Calculated properties

reaction HOCl + SiH(GeH₃)₃ → HCl + SiH(GeH₃)₂(OGeH₃) in aqueous solution, 1 M undissociated species in pure water, implicit solvent only | DLPNO-CCSD(T)/CBS//B3LYP-D4 plus ωB97M-V/SMD solvation (remark: checked against only a few measurements) | Gibbs energy of reaction at 25 °C: -323.9 kJ/mol
the aqueous reaction H2O + Hf(OH)3(NHHfF3) → Hf(OH)3(NH2) + HfF3(OH), undissociated molecules at 1 mol/L in pure water, no explicit solvent | DLPNO-CCSD(T)/CBS//B3LYP-D4 plus ωB97M-V/SMD solvation (remark: checked against only a few measurements) | Gibbs energy of reaction at 25 °C: -55.1 kJ/mol
reaction HF + SiF₃(CH₂OH) → CH₃OH + SiF₄ in aqueous solution, 1 M undissociated species in pure water, implicit solvent only | ωB97M-V/SMD//B3LYP-D4 (remark: checked against only a few measurements; the continuum hydrates HF too weakly) | Gibbs energy of reaction at 25 °C: -121.8 kJ/mol | electronic energy of reaction: -121.4 kJ/mol
reaction S(O)₂(OH)(OOH) + SiH(GeH₃)₃ → H₂SO₄ + SiH(GeH₃)₂(OGeH₃) in aqueous solution, 1 M undissociated species in pure water, implicit solvent only | PBE0-D3(BJ)/SMD//B3LYP-D4 (remark: checked against only a few measurements) | Gibbs energy of reaction at 25 °C: -408.7 kJ/mol
the aqueous reaction H3PO4 + Ga(OH)2(OGaCl2(H2O))(H2O) → P(O)(OH)2(OGaCl2(H2O)) + Ga(OH)3(H2O), undissociated molecules at 1 mol/L in pure water, no explicit solvent | r²SCAN-D4/SMD//B3LYP-D4 (remark: checked against only a few measurements) | Gibbs energy of reaction at 25 °C: 13.2 kJ/mol
reaction NH₂OH + Si(OH)(GeH₃)₃ → Si(OH)(GeH₃)₂(ONH₂) + GeH₄ in aqueous solution, 1 M undissociated species in pure water, implicit solvent only | r²SCAN-D4/SMD//B3LYP-D4 (remark: checked against only a few measurements) | Gibbs energy of reaction at 25 °C: -72.9 kJ/mol
reaction HBr + Al(OH)₂(NH₂)(H₂O) → NH₃ + AlBr(OH)₂(H₂O) in aqueous solution, 1 M undissociated species in pure water, implicit solvent only | ωB97M-V/C-PCM//B3LYP-D4 (remark: checked against only a few measurements) | Gibbs energy of reaction at 25 °C: -8.4 kJ/mol
reaction H₃PO₄ + Mo(O)₂(OH)(NHMo(O)₂(OH)) → P(O)(OH)₂(OMo(O)₂(OH)) + Mo(O)₂(OH)(NH₂) in water, 1 M undissociated species in pure water, implicit solvent only | ωB97M-V/SMD//B3LYP-D4 (remark: checked against only a few measurements) | Gibbs energy of reaction at 25 °C: -55.5 kJ/mol | electronic energy of reaction: -63.3 kJ/mol
aqueous reaction Br2 + Si2H6 → SiH3Br + SiH3Br, 1 M undissociated species in pure water, implicit solvent only | DLPNO-CCSD(T)/CBS//B3LYP-D4 plus ωB97M-V/SMD solvation (remark: checked against only a few measurements) | Gibbs energy of reaction at 25 °C: -272.3 kJ/mol
formation of ZrF₃(OP(O)(OH)₂) and Si(OH)₄ from ZrF₃(OSi(OH)₃) and H₃PO₄ in water, 1 M undissociated species in pure water, implicit solvent only | PBE0-D3(BJ)/SMD//B3LYP-D4 (remark: checked against only a few measurements) | Gibbs energy of reaction at 25 °C: -5.0 kJ/mol
reaction HOCl + SiH(SiH₃)₂(OSiH₃) → HCl + SiH(SiH₃)(OSiH₃)₂ in aqueous solution, 1 M undissociated species in pure water, implicit solvent only | r²SCAN-D4/SMD//B3LYP-D4 (remark: checked against only a few measurements) | Gibbs energy of reaction at 25 °C: -433.5 kJ/mol
the aqueous reaction S(O)2(OH)(OOH) + GeH3(GeH3) → H2SO4 + GeH3(OGeH3), undissociated molecules at 1 mol/L in pure water, no explicit solvent | ωB97M-V/SMD//B3LYP-D4 (remark: checked against only a few measurements) | Gibbs energy of reaction at 25 °C: -368.8 kJ/mol | electronic energy of reaction: -371.0 kJ/mol
formation of Si(OH)₄ and TiF₃(OH) from H₂O and TiF₃(OSi(OH)₃) in an aqueous medium, 1 M undissociated species in pure water, implicit solvent only | ωB97M-V/SMD//B3LYP-D4 (remark: checked against only a few measurements) | Gibbs energy of reaction at 25 °C: -0.8 kJ/mol | electronic energy of reaction: 22.0 kJ/mol
reaction HF + Al(OH)₂(PH₂)(H₂O) → PH₃ + AlF(OH)₂(H₂O) in aqueous solution, 1 M undissociated species in pure water, implicit solvent only | ωB97M-V/SMD//B3LYP-D4 (remark: checked against only a few measurements; the continuum hydrates HF too weakly) | Gibbs energy of reaction at 25 °C: -151.2 kJ/mol | electronic energy of reaction: -144.5 kJ/mol
aqueous reaction H2O + H16GeOSi9 (SMILES [OH][Ge]12[SiH2][SiH]3[SiH2][SiH]([SiH2][SiH]([SiH2]3)[SiH2]1)[SiH2]2) → H18GeO2Si9 (SMILES [OH][Ge]1([OH])[SiH2][SiH]2[SiH2][SiH]([SiH3])[SiH2][SiH]([SiH2]2)[SiH2]1), 1 M undissociated species in pure water, implicit solvent only | r²SCAN-D4/SMD//B3LYP-D4 (remark: checked against only a few measurements) | Gibbs energy of reaction at 25 °C: 14.4 kJ/mol
the aqueous reaction HF + W(O)2(OH)(NHW(O)2(OH)) → W(O)2(OH)(NH2) + W(O)2F(OH), undissociated molecules at 1 mol/L in pure water, no explicit solvent | r²SCAN-D4/SMD//B3LYP-D4 (remark: checked against only a few measurements; the continuum hydrates HF too weakly) | Gibbs energy of reaction at 25 °C: -71.9 kJ/mol